nickel germanide [Pnma, no. 62], MnP-type, b < a < c, (101)[010] shear, all other stress components relaxed; r2SCAN meta-GGA (remark: the structure may change to another form before the highest stress); interatomic distance of the Ni-Ni neighbours stretched most by the load at 21% strain in shear 3.735 Å; interatomic distance of the Ni-Ni neighbours stretched most by the load at 21.4% strain in shear 3.767 Å; interatomic distance of the Ni-Ni neighbours stretched most by the load at 22.8% strain in shear 3.920 Å; interatomic distance of the Ni-Ni neighbours stretched most by the load at 24.5% strain in shear 3.953 Å